Calculated properties

* a-In2O3, O atom (bonded to 4 In; 2.84 Å from the defect) at interstitial H (charge -1; as H on metal; nearest metals In at 1.8 Å, In at 2.0 Å, In at 2.2 Å, In at 3.0 Å and In at 3.4 Å): LAK on r²SCAN geometries (remark: such values missed their lab check; a learned potential made the glass; usually not the lowest form at this charge; includes a lasting rearrangement of the glass) oxygen-17 quadrupolar coupling C_Q 2.92 MHz
* electron-attachment-induced cleavage of vapor-phase ZnCl2(AsH3) into neutral ZnCl(AsH3) and the atomic chlorine anion: PBE0-D3(BJ)//ωB97X-D3(BJ) (remark: not checked against measurements) thermodynamic threshold (T = 0 K) 0.92 eV
* amorphous oxide with a metal composition of In:Ga:Zn = 2:1:1, Ga atom (neighbours O at 1.87, 1.87 and 1.89 Å; H at 1.54 Å; nearest metal In at 3.00 Å; 1.54 Å from the defect) at interstitial H (charge -1; as H on metal; nearest metals Ga at 1.5 Å, In at 2.3 Å, In at 2.9 Å, In at 3.1 Å and In at 3.3 Å): DFT (r2SCAN) (remark: such values missed their lab check; a learned potential made the glass; usually not the lowest form at this charge; includes a lasting rearrangement of the glass; the sign means little, as η is near 1) C_Q(⁷¹Ga) 28.9 MHz, electric-field-gradient (EFG) asymmetry η 0.97
* amorphous SiO2 surface with an OH density of 4.1 nm⁻², reaction O-[C3H9Si]* + Hf(OiPr)4 → O-Hf(OiPr)3* + [C3H9Si]OiPr (Hf(OiPr)4 = tetraisopropoxohafnium) at a full inhibitor layer of (dimethylamino)trimethylsilane (bound by SiMe3(NMe2) + H* → SiC3H9* + C2H7N; 2.8 per nm²), surface cell area 1.45 nm², p = 10 Pa: transition-state theory on rev-vdW-DF2//r²SCAN+rVV10 (remark: not checked against measurements; an unconfirmed saddle; one patch of a glass that a learned potential made; the separated products may be too high; the slab has a lower form; with estimated vibrations) log10(r_net / s⁻¹) per site at 150 °C, competing reactions neglected -25.6, log10(r_net / s⁻¹) per site at 250 °C, competing reactions neglected -21.9, log10(r_net / s⁻¹) per site at 350 °C, competing reactions neglected -19.4
* HF2⁻-mediated Si–Ge bond scission in the SiGe model cluster Si(GeH3)3-GeH3 in water, extra explicit waters: 3, etchant: 1 M, mechanism: associative: LC-ωPBE-D3(BJ)/SMD//B3LYP-D4 (remark: this method missed its lab check) ΔGRC relative to isolated reactants (T = 25 °C) 29.0 kJ mol⁻¹, G_rel of the 1st TS (Si–F formation with 2-fold H transfer, 25 °C, separated reactants as reference) 83.4 kJ mol⁻¹, ΔG for forming the first intermediate, an adduct, from the separate reactants at 25 °C 80.3 kJ mol⁻¹, Gibbs energy of the Si–Ge cleavage transition state (TS2) at 25 °C measured from the reactants at infinite separation 124.5 kJ mol⁻¹, Gibbs free energy of the second intermediate (bond cleaved, new group on the central atom) relative to the separated reactants at 25 °C 117.0 kJ mol⁻¹, Gibbs free energy of the product complex relative to the separated reactants at 25 °C -8.3 kJ mol⁻¹
* a-InGaO (In:Ga = 1:2), O atom (neighbours Ga at 1.84 Å (which has 5 O), Ga at 1.90 Å (4 O), In at 2.23 Å (3 O); 3.61 Å from the defect) at an O vacancy holding one H (charge 0; as H on metal; the missing O was bonded to 1 In and 3 Ga; nearest metals Ga at 2.1 Å, In at 2.1 Å, Ga at 2.3 Å, Ga at 2.4 Å and Ga at 3.3 Å): LAK on r²SCAN geometries (remark: not checked against measurements; a learned potential made the glass; this form is never the stable one in HSE06) contact hyperfine parameter for O-17 -71.1 MHz, smallest-magnitude ¹⁷O A-tensor principal component -63.0 MHz, intermediate-magnitude principal value of the ¹⁷O hyperfine tensor -63.2 MHz, oxygen-17 principal hyperfine parameter A of largest magnitude -87.1 MHz
* tetragonal polymorph of HfO2 (P42/nmc) with 6.25% of its cation sites taken by Al and 6.25% by Ta, epitaxially strained to the (001) plane of the polar phase at -2% biaxial strain, in its own lowest-energy orientation, single Hf28Al2Ta2O64 SQS: r²SCAN+rVV10 (remark: the tetragonal cell is distorted, and is tetragonal only on average) Q_Bader(Al), mean 2.59 e, Q_Bader(Hf), mean 2.72 e, Q_Bader(Ta), mean 3.04 e, Q_Bader(O), mean -1.37 e
* wurtzite Ga0.75Sc0.25N doped with 8.33% Lu on the cation sites, zero pressure, one Ga32Sc12Lu4N48 SQS, single-domain state: r²SCAN+rVV10 (remark: not checked against measurements) piezoelectric coefficient e33 1.90 C/m2, piezoelectric coefficient e31 -0.56 C/m2, piezoelectric coefficient e15 -0.27 C/m2, effective e31 of a clamped film -1.59 C/m2
* missing N atom near the interface of an Al2O3 film on Al0.25Ga0.75N(0001), Al2O3/Al0.25Ga0.75N(0001) (Ga face) interface 1, site in the Al0.25Ga0.75N 1.5 Å from the interface, 1 Al + 3 Ga neighbours: hybrid DFT (HSE06) (remark: one site in one model; one charge is only metastable; this method missed its lab check; includes rebonding) vertical charge transition level above the Al0.25Ga0.75N VBM (charge -3 → -2) 3.52 eV, energy gained by relaxing the defect in charge state -2 from the geometry of charge state -3 0.77 eV, mass-weighted atomic displacement on charge capture or emission, ΔQ (-2/-3) 4.5 amu^½ Å
* clean Si(001)-(2×1) with a subsurface Ga atom under the reaction site, reaction SiH4(g) → SiH3* + H* (dissociative adsorption) at the two atoms of one dimer (bare Si and bare Si), periodic surface cell, 2.36 nm²: r²SCAN+rVV10 d_Si-Si (new bond, final state) 2.34 Å, bond distance of the new H-Si bond in the product state 1.49 Å
* amorphous TiO2 surface with an OH density of 4.1 nm⁻², reaction O-[C5H13O2Si]* + Hf(NMe2)4 → O-Hf(NMe2)3* + [C5H13O2Si]NMe2 (Hf(NMe2)4 = tetrakis(dimethylamido)hafnium) at a full inhibitor layer of trimethoxy(propyl)silane (bound by Si(nPr)(OMe)3 + H* → SiC5H13O2* + CH4O; 2.0 per nm²), surface cell area 1.46 nm², p = 10 Pa: transition-state theory on rev-vdW-DF2//r²SCAN+rVV10 (remark: not checked against measurements; from a constrained structure, not a true saddle; one patch of a glass that a learned potential made; the separated products may be too high; with estimated vibrations) log10(r_net / s⁻¹) per site at 150 °C, competing reactions neglected -9.8, log10(r_net / s⁻¹) per site at 250 °C, competing reactions neglected -9.1, log10(r_net / s⁻¹) per site at 350 °C, competing reactions neglected -8.6
* isolated neutral Mo–Ta diatomic system, lowest-lying electronic state obtained: scalar-relativistic r²SCAN gap from the lowest to the next electron configuration found with the atoms 0.8 Å apart 0.81 eV, gap from the lowest to the next electron configuration found with the atoms 1.8 Å apart 0.28 eV, gap from the lowest to the next electron configuration found with the atoms 2 Å apart 0.14 eV